Calculated properties

Calculations on CaRh in Pm3̄m (element: Rh) with r2SCAN yield a mean screening shift of Rh 3d5/2 of 0.31 eV.
With r2SCAN, we obtain for LiMg₂In₂ in I4/mmm a volume of 21.7 Å³/atom.
With r2SCANh, we obtain for Cs₂CuHCl₆ in I4/mmm a computed band gap of 1.74 eV.
Calculations on BS₄ in I4₁/amd with r2SCAN+rVV10 (remark: the magnetic order is undecided) yield a largest atomic moment of 0.09 μB, a magnetisation of 0.08 T, a size of the spin polarisation at Fermi level of 11 % and a lead of parallel spins over the best other order of 0.0 meV per magnetic atom.
Calculations on TaRhSi in Pnma with r2SCAN yield a computed band gap of 0.00 eV.
Calculations on SrPdP in P6̄m2 with r2SCAN yield a spin polarisation of the current, negative for the minority spin of 0.0 %, a lowest plasma frequency of any direction of 0.58 eV, a highest plasma frequency of any direction of 5.92 eV, a resistivity times mean free path of 17.0 10⁻¹⁶ Ω m², a resistivity times mean free path, along the best axis of 11.4 10⁻¹⁶ Ω m² and a resistivity times mean free path, along the worst axis of 938.4 10⁻¹⁶ Ω m².
With PBE, we obtain for Sr₃Tl₂Ge in Cmcm a formation energy of -0.46 eV/atom.
With r2SCAN, we obtain for Mg₂Co₃Al₂ in I4/mmm a formation energy of -0.21 eV/atom.
With r2SCAN, we obtain for Y2B3H in R-3m a volume of 11.9 Å³/atom.
Calculations on RbCuS₄ in C2/c with r2SCAN yield a volume of 25.3 Å³/atom.
With r2SCAN, we obtain for Sc₂CuBe₃ in R3̄m a computed band gap of 0.00 eV.
With HSE06, we obtain for Cu2Ga2Se3S in Pm a computed least direct gap of 1.17 eV, a density of 5.22 g/cm³ and an energy above competing phases of 24 meV/atom. Experiment gives CuGaS0.5Se1.5 (alloy, I-42d) an optical gap of 1.67 eV (absorption).
With r2SCAN+rVV10, we obtain for CsCN in R3m a volume of 24.3 Å³/atom.
Calculations on ordered HfSe₀.₄S₂.₆ in P2₁/m with a calculation of effective masses (r2SCAN on HSE06+D3's structure, without spin-orbit coupling) yield a mean hole mass of 0.83 mₑ, a density-of-states mass of the electrons of 1.11 mₑ, an electron mass in the lightest direction of 0.15 mₑ, an electron mass in the heaviest direction of 2.33 mₑ, an electrons' distance to the next band at their edge of 0.07 eV and a density-of-states mass of the holes of 1.67 mₑ.
Calculations on SrUON₂ in P4/mmm with r2SCAN yield a formation energy of -2.08 eV/atom.
Calculations on CoAsS in Pmn21 with HSE06 yield a computed least direct gap of 1.77 eV.